Calculated properties

When the (010) face of CdKSnTe$_{4}$Tl in I222, no. 23 (8.4 Å slab) is calculated with GGA-PBEsol, the valence band maximum below the vacuum level is 5.52 eV.

When the (100) face of Hg$_{4}$MgSeTe$_{4}$ in Imm2, no. 44 (6.8 Å slab) is calculated with MGGAC, the valence band maximum below the vacuum level is 5.42 eV.